Computed values

Task: estimate the HSE06 on r²SCAN+rVV10 geometries result for anatase TiO2 (112) (bulk I41/amd, free-standing slab, 3 cation layers) (unpassivated) (remark: not checked against measurements; these methods wrongly put other TiO2 phases below rutile).
Answer: energy relative to bulk rutile (P42/mnm) 417.1 meV per cation and total energy of the uncleaved crystal relative to that of bulk rutile (space group P42/mnm) -91.7 meV per cation